Task: estimate the RPBE//rev-vdW-DF2 result for MoBr₂* dissociation into MoBr* and Br* on the Si-terminated (112) surface of tetragonal MoSi₂ with 12.1 preadsorbed O atoms per nm² (lateral cell area: 1.24 nm²) (remark: the surface itself rearranges; the layer rearranges into a higher form than its reference, and a lower one may exist; the layer has a lower arrangement that the search missed; the saddle has no imaginary mode on a rigid slab; may include a further rebuilding of the surface).
Answer: reverse activation energy relative to the separately adsorbed products 1.67 eV

Q: What does PBE0-D3(BJ) on r2SCAN+rVV10 geometries give for the reaction Al-O + NH3 → Al-NH2 + H-O of one molecule with one Al-O bond in amorphous Al3O3N (at one 1.98 Å bond picked for a low transition state, with the attacked Al bonded to 4 O and 1 N, and the leaving O to 3 Al at angles of 89° and 138° to the bond) (remark: a learned potential made the glass)?
A: The calculated Γ-point band gap of the cell before the molecule is introduced is 5.47 eV and the calculated supercell band gap at Γ with the unreacted molecule nearby is 5.54 eV.

Task: estimate the r2SCAN-D4//ωB97X-D3(BJ) result for the gas-phase protolysis Pt(CH3)2(cod) + HBr → Pt(CH3)(cod)Br + CH4 (cod: 1,5-cyclooctadiene) (remark: the same calculation in ωB97M-V missed its lab check on transition metals' reaction enthalpies).
Answer: ΔH of reaction at 298 K -143.7 kJ/mol

Q: What does PBE0-D3(BJ) on r2SCAN+rVV10 geometries give for the reaction Ta-N + CH3OH → Ta-OCH3 + H-N of one molecule with one Ta-N bond in Ta₃N₅ with an amorphous structure (for one 2.2 Å bond chosen as representative, with 6 N around the Ta under attack and 4 Ta around the leaving N, at 97°, 112° and 122° to the bond) (remark: a learned potential made the glass; the molecule splits at another bond first)?
A: The calculated E_g(Γ) of the product cell is 2.69 eV.

Task: estimate the DFT (r2SCAN) result for a defect pair of aluminum on a lattice site and tin on a lattice site (AlC–SnC) in cubic diamond (carbon) (lowest-energy configuration for each charge state) (remark: the pair may not be bound).
Answer: (0/-) thermodynamic transition level above the valence band edge 3.10 eV, ∂(ε(0/-1) − E_VBM)/∂P 5 meV/GPa and pressure coefficient of the (0/-1) transition level relative to the conduction band, as depth below the CBM 0 meV/GPa

Q: What does RPBE on r2SCAN geometries give for interstitially incorporated P in amorphous Cu₅₀Ta₅₀ (inserted into the largest voids, then relaxed, average over sites) (remark: the same calculation in r2SCAN missed its lab check; a learned potential made the glass; some hops end in hardly any well; other atoms move most in some hops; single hops understate the barrier to diffusion)?
A: The minimum single-hop barrier is 0.76 eV.

Task: estimate the r2SCAN+rVV10 result for the reaction Si-O + HBr → Si-Br + H-O of one molecule with one Si-O bond in fluorinated silica glass (SiOF) at 7 at.% F (simulated as Si₃₆F₈O₆₈) (at one 1.62 Å bond picked for a low transition state, with the attacked Si bonded to 1 F and 3 O, and the leaving O to 2 Si at an angle of 122° to the bond, in the product) (remark: the glass is a bond-switching model; the attacked bond doesn't fully break).
Answer: Si(attacked)–O(leaving) distance 2.03 angstrom, internuclear distance r between the attacked silicon and the bromine of the attacking molecule 2.26 angstrom, interatomic distance between the reacting molecule's Br and the migrating H 2.42 angstrom and separation between the departing oxygen and the hydrogen being transferred 0.97 angstrom

Q: What does optB86b-vdW on r2SCAN geometries give for cadmium impurity atoms dissolved in tantalum nitride (P-62m, no. 189) (chemical potentials bounded by the elemental phases or spontaneous vacancy formation, competing compounds not considered) (remark: not checked against measurements; may not be converged with the cell's size; this route is in doubt)?
A: The equilibrium interstitial diffusion activation energy Q in the Ta-rich limit, measured from its lowest-energy site is 9.57 eV and the equilibrium interstitial diffusion activation energy Q in the N-rich limit, measured from its lowest-energy site is 12.25 eV.

Q: What does DFT (PBEsol) give for cleavage on the (001) plane of FeNi (P4/mmm) (L10 structure, cut between atomic planes 1.77 Å apart, with Ni outermost on one side and Fe on the other) (remark: not checked against measurements)?
A: The relaxed cleavage energy (sum over both faces, 1×1 cell) is 5.70 J/m², the unrelaxed cleavage energy (total for both faces) is 5.77 J/m², the maximum traction under rigid separation is 38.2 GPa, the separation δ at maximum traction is 0.6 angstrom and the ideal work of separation per severed bond (no relaxation) is 0.55 eV.

Q: What does DFT (r2SCAN) give for an O atom (neighbours Ga at 1.90 Å (which has 4 O), Ga at 1.93 Å (4 O), Ga at 1.97 Å (4 O); 1.5 Å from the defect) at an O vacancy (charge +2; the missing O was bonded to 3 Ga; nearest metals Ga at 1.4 Å, Ga at 2.2 Å, Ga at 2.4 Å, Ga at 3.4 Å and Ga at 3.5 Å) in a-InGaO (In:Ga = 1:5) (remark: not checked against measurements; a learned potential made the glass; the structure isn't a minimum in HSE06; includes a lasting rearrangement of the glass; without the cell's charged background, about 0.2 eV higher per unit of positive charge; with the core hole its sign may differ)?
A: The initial-state O 1s binding energy relative to the average for oxygen in the defect-free film is 0.88 eV and the O 1s BE shift (initial state only, same atom, defective minus pristine) is 1.53 eV.

Task: estimate the DFT (r2SCAN) result for an O atom (bonded to 1 In and 3 Ga; to 1 In and 2 Ga without the defect; 3.77 Å from the defect) at an O vacancy (charge +2; the missing O was bonded to 2 In and 2 Ga; nearest metals In at 1.8 Å, Ga at 2.1 Å, In at 2.2 Å, Ga at 2.6 Å and Ga at 3.4 Å) in a-InGaO (In:Ga = 2:1) (remark: not checked against measurements; a learned potential made the glass; includes a lasting rearrangement of the glass; without the cell's charged background, about 0.2 eV higher per unit of positive charge; with the core hole its sign may differ).
Answer: initial-state O 1s binding energy relative to the average for oxygen in the defect-free film 0.08 eV and O 1s BE shift (initial state only, same atom, defective minus pristine) 0.46 eV

Task: estimate the hybrid DFT (HSE06) result for interstitial O in amorphous In-Ga oxide (In:Ga = 3:1) (at a site where it rests at charge 0 as a peroxide ion, with O bonded to In at 2.16 Å, In at 2.25 Å, In at 2.45 Å, and O bonded to Ga at 2.01 Å, In at 2.10 Å, Fermi level at the conduction band minimum, against ½O2) (remark: a learned potential made the glass; not checked against measurements, and a related check on crystals missed; one site in one model).
Answer: energy required to form the defect in charge state -2 -0.44 eV

Q: What does HSE06 ΔSCF give for an O atom (bonded to 1 H at 0.99 Å and 3 Hf at 2.13 to 2.67 Å; bonded to the added H; 2.6 Å into the amorphous HfO2 from the interface) at interstitial H (charge +1; 1.7 Å into the amorphous HfO2 from the interface) in a stack of a-HfO₂ on a-InGaZnO₄ (remark: atoms' shifts narrowly missed their lab check; one small model of the interface)?
A: The O 1s XPS peak shift toward higher binding energy from the average position inside the amorphous HfO₂ before the defect is introduced is 1.71 eV.

Q: What does DFT (r2SCAN) give for Ag on Ti's site in tetragonal SrTiO3 (I4/mcm) (net spin 1 μB at charge -2 and 0 μB at charge -3) (remark: depends on the cell's size; may include a distortion of the host itself; such energies were too low in their lab check)?
A: The vertical absorption energy for exciting an electron from the defect at charge -3 to the conduction band is 1.49 eV and the E_em for hole capture at q = -3 (vertical, if radiative) is 0.82 eV.

Task: estimate the rev-vdW-DF2 result for the band of the O-H stretch of weakly hydrogen-bonded OH bonded to Si (the higher in wavenumber of 2 such; 3 modes per cell) at the reacting site before the step O-H* + Hf(OiPr)4 → O-Hf(OiPr)3* + iPrOH on α-cristobalite SiO2(101) with 4.9 single silanols per nm² (1.6 nm² cell).
Answer: mean bond length ⟨r⟩ of the stretching bonds 0.976 angstrom

Q: What does B2GP-PLYP-D3(BJ)//ωB97X-D3(BJ) give for the gas-phase dissociative ionization e⁻ + Hf(allyl)(NMe2)3 → Hf(allyl)(NMe2)2 + NMe2⁺ (rearranged) + 2 e⁻ (remark: not checked against measurements)?
A: The minimum energy thermochemically required for the reaction at 0 K is 9.38 eV.